DFT results

At the r2SCAN+rVV10 level, the reaction RuCp2 → C10H9Ru* + H* (by C-H scission, with the H going to the surface's N; RuCp2 = bis(cyclopentadienyl)ruthenium) at a full inhibitor layer of aniline (bound by aniline → C6H6N* + ½ H2; 4.5 per nm²) on clean (100) surface of TiN (1.78 nm² cell) (remark: not checked against measurements; from a constrained structure, not a true saddle; its electronic state is in doubt) shows an activation barrier (from the adsorbed state) of 4.83 eV. According to ωB97M-V//ωB97X-D3(BJ), gaseous NiI(NH2)⁺ (doublet, rearranged, cation of: amidoiodonickel) (remark: a ground state's spin is unsure) has an electronic energy of the quartet relative to the doublet of 0.25 eV. According to r²SCAN, O on N's site in a stack of monoclinic HfO2(001) between TaN(001) electrodes (4.3 Å inside the electrode from interface 1, at a site bonded to 6 Ta, 7.5×10¹³ per cm²) (remark: one site in one model; unstable Bader basins) has a Bader charge of the O atom of -1.42 e. At the BEEF-vdW on rescaled rev-vdW-DF2 geometries level, outward hopping of O atoms at the RhAl(110) surface with Al/Rh termination (the most weakly bound atom of an adsorbed layer of 5.3 O atoms/nm² (4 per cell), with the others left on the surface, from its most stable site up to 2.15 Å deep to that on the surface) (remark: not checked against measurements) shows an overall barrier (without zero-point energy) of 0.12 eV. At the harmonic transition-state theory on rev-vdW-DF2 level, the reaction of adsorbed H$_2$O with adsorbed I to form adsorbed HI and adsorbed OH on the Si-terminated (112) surface of WSi$_2$ in the tetragonal structure (remark: this method missed its lab check on barriers) shows a log10 of the backward rate constant in s⁻¹ (300 °C, per site at unit coverages) of 12.9. According to transition-state theory on r2SCAN+rVV10, the reaction HfCp(OMe)3 → Hf(C5H5)(OMe)2* + OMe* (HfCp(OMe)3 = (cyclopentadienyl)trimethoxohafnium) on amorphous TiO2 with 4.1 OH per nm² (1.46 nm² cell, gas at 10 Pa) (remark: this method missed its lab check on sticking probabilities; one patch of a glass that a learned potential made; the product can fall back, so it assumes a further step that takes 1 s; the saddle may be that of another motion; with estimated vibrations) has a log10 of the net rate per site in s⁻¹, ignoring competing reactions (150 °C) of -5.0, a log10 of the net rate per site in s⁻¹, ignoring competing reactions (250 °C) of -3.9, a log10 of the net rate per site in s⁻¹, ignoring competing reactions (350 °C) of -4.7 and a log10 of the net rate per site in s⁻¹, ignoring competing reactions (450 °C) of -6.7. At the DD-r2SCAN level, the B$_{\mathrm{Si}}$–B$_{\mathrm{Si}}$ center in beta-N$_4$Si$_3$ (in its lowest form at each charge) (remark: the pair may not be bound; not checked against measurements) shows a lowest principal value of the elastic dipole (positive if it expands the crystal) (charge -2, Fermi level at the valence band top) of -22.8 eV, a middle principal value of the elastic dipole (positive if it expands the crystal) (charge -2, Fermi level at the valence band top) of -21.8 eV and a highest principal value of the elastic dipole (positive if it expands the crystal) (charge -2, Fermi level at the valence band top) of -21.4 eV. At the r2SCAN molecular dynamics level, the recoil ejection of SiCl from the surface of initially bare Si(100), with buckled dimers (p(2×2)), then modified (added Cl: 6.8 per nm²) (kick along the outward normal to the group SiCl as a whole, which has 3 Si-Si bonds to the surface and whose Si lies 1.94 Å below the highest atom, 1.18 nm² cell at 0 K, one trajectory after a recoil of 9.526 eV) shows a force pulling the SiCl back (at 9.72 fs) of 3.42 eV/Å, a force pulling the SiCl back (at 20.2 fs) of 4.70 eV/Å, a force pulling the SiCl back (at 33.85 fs) of 3.85 eV/Å, a force pulling the SiCl back (at 50.62 fs) of 1.79 eV/Å, a force pulling the SiCl back (at 69.29 fs) of 1.45 eV/Å and a force pulling the SiCl back (at 91.63 fs) of 1.03 eV/Å. According to RPBE//rev-vdW-DF2, the surface reaction SiCH₃* + H* → CH₄* + Si* on the Si-terminated TaSi₂(101̄2) surface (remark: not checked against measurements) has a reaction energy (each species adsorbed separately) of 0.17 eV. At the rev-vdW-DF2 level, Ni(CO)$_4$ adsorbed on the C$_2$H$_5$-precovered (4.3 nm⁻²), Al/Ni-terminated NiAl(110) surface (0.94 nm² cell) (remark: this method missed its lab check on clean surfaces; it binds differently on the clean surface) shows a change in adsorption energy from the clean surface (positive if weaker) of 0.27 eV. At the RPBE//rev-vdW-DF2 level, the reaction BN* → B* + N* on Al-terminated Al3Ta(110) shows an activation barrier from the adsorbed reactant of 2.00 eV. According to r²SCAN, the H$_{\mathrm{i}}$–H$_{\mathrm{i}}$ center in monoclinic HfO$_2$ [P2$_1$/c, monoclinic] (charge 0) has a Bader charge of O (one atom 4.7 Å from the defect's centre) of -1.35 e and a Bader charge of O (one atom 4.8 Å from the defect's centre) of -1.35 e. At the LDA level, a (001) superlattice of perovskite SrTiO3 and BaTiO3 (1 and 3 cation planes in turn, stress-free, space group Cm, pseudocubic axes a ≤ b, single domain at 0 K and fixed strain) (remark: the same calculation in r2SCAN+rVV10 missed its lab check; functionals disagree over twofold along one direction; the cell is polar, so this may be a frozen ferroelectric's response; omits the quantum motion that keeps real SrTiO3 non-polar) shows a mean static permittivity of 138, a static permittivity normal to the layers of 139, a static permittivity along a of 138, a static permittivity along b of 138 and a static permittivity along c of 139. At the rev-vdW-DF2//r2SCAN+rVV10 level, MgCp2 adsorbed on bare amorphous InGaZnO4 (coverage 0.86 per nm², reacted: split into MgC5H5 (on O and Zn) and C5H5 (on In), 5 Mg-C bonds opened) (remark: not checked against measurements; one small patch, and a learned potential made the glass; other products may be lower) shows a reactive adsorption energy from the gas (negative if exothermic) of -2.97 eV. According to PBE0-D3(BJ)//ωB97X-D3(BJ), the electron-induced fragmentation of a free Se(SH) molecule into a singly charged selenium cation, neutral SH and 2 outgoing electrons (remark: not checked against measurements) has a thermochemical threshold energy at 0 K of 12.56 eV. At the rev-vdW-DF2//r2SCAN+rVV10 level, the reaction O-[C3H9Si]* + HfCp2Me2 → O-Hf(C5H5)2Me* + [C3H9Si]Me (HfCp2Me2 = bis(cyclopentadienyl)dimethylhafnium) at a full inhibitor layer of (dimethylamino)trimethylsilane (bound by SiMe3(NMe2) + H* → SiC3H9* + C2H7N; 2.8 per nm²) on a-SiO$_2$ (4.1 OH/nm²) (1.45 nm² cell) (remark: not checked against measurements; one patch of a glass that a learned potential made; the slab has a lower form) shows a reaction energy (from the separated reactants to the adsorbed products) of 0.07 eV and a reaction energy (from the separated reactants to the separated products) of -0.62 eV. According to transition-state theory with Eckart tunneling on r2SCAN-D4//ωB97X-D3(BJ), the gas-phase ligand exchange RhCl(CO)2 + SiH(CH3)3 → RhH(CO)2 + SiCl(CH3)3 (remark: not checked against measurements; overstated, as the saddle lies below the reactants) has a log10 of the rate constant in cm³ molecule⁻¹ s⁻¹ (100 °C, high-pressure limit) of -9.5, a log10 of the rate constant in cm³ molecule⁻¹ s⁻¹ (200 °C, high-pressure limit) of -10.0, a log10 of the rate constant in cm³ molecule⁻¹ s⁻¹ (300 °C, high-pressure limit) of -10.8 and a log10 of the rate constant in cm³ molecule⁻¹ s⁻¹ (400 °C, high-pressure limit) of -11.4. According to r2SCAN+rVV10//rev-vdW-DF2, the reaction Ru(acac)2(CO)2* → Ru(CH3C(O)CHC(CH2)O)(acac)(CO)2* + H* on Ru(0001) (acac: acetylacetonate) (remark: the same calculation in rev-vdW-DF2 missed its lab check) has an activation barrier from the adsorbed reactant of 0.05 eV and an energy of the transition state relative to the gas-phase reactant of -3.65 eV. At the PBEsol + Landauer transport level, the C54 TiSi$_2$ (113) twin boundary with P substituting for Si (1.4 solute atoms per nm², with a the shortest axis and c the longest) (remark: the same calculation in r2SCAN missed its lab check on pure metals' clean boundaries; may not be converged) shows a specific resistance added to the clean boundary's of 0.13 fΩ m², a specific resistance of 1.79 fΩ m², a mean electron reflection probability of 51.8 % and a Landauer conductance per area of 0.2897 ×10¹⁵ S/m². At the LC-ωPBE-D3(BJ)/SMD//B3LYP-D4 level, HCl-mediated Si–N bond cleavage in the Si(NHSiH$_3$)$_2$(OH)-NHSiH$_3$ cluster model of SiN_x in water (3 further explicit waters, etchant at 1 mol/L, its parts already together, an alternative to the lowest path found, direct path with no adduct) (remark: this method missed its lab check; ωB97M-V's Si-N barriers are far below those from measured etch rates) shows a Gibbs energy barrier at 25 °C (largest rise from the reactants or any minimum reached first) of 50.1 kJ/mol. At the rev-vdW-DF2 level, an adlayer of HfCp on Si-terminated HfSi(210) (axes b < c < a) (1.07 nm² cell) (remark: a forced packing, past saturation) shows a work function (5.6 per nm²) of 3.37 eV and a mean Bader charge per adsorbate (5.6 per nm²) of 0.13 e. At the r2SCAN on r2SCAN+rVV10 geometries level, the 180° domain wall on (010) in polar orthorhombic (Pca21) Hf$_{0.875}$Zr$_{0.125}$O$_2$ (with the tetragonal pattern kept and the polar layers in register, one random arrangement of 216 sites) (remark: not checked against measurements) shows a wall energy of 370 mJ/m² and a mean barrier for the wall to move one step, held flat (with oxygen staying in its cation tetrahedron) of 74 mJ/m². According to PBE0-D3(BJ)//ωB97X-D3(BJ), the gas-phase ion-pair formation e⁻ + YCl2(OEt) → YCl(OEt)⁺ + Cl⁻ + e⁻ (remark: not checked against measurements) has a thermochemical threshold energy at 0 K of 7.60 eV. At the DD-PBE0 on HSE06 geometries level, Ni$_{\mathrm{Si}}$ in 4H-CSi [P6$_3$mc, hexagonal] (4H polytype, charge -2, spin 1, on the hexagonal site of Si, about C3v symmetry, nucleus: Ni with 4 C at 2.01 to 2.03 Å, part of the defect and with the most spin) shows a net spin on the atom (in its Voronoi cell) of 1.413 electrons.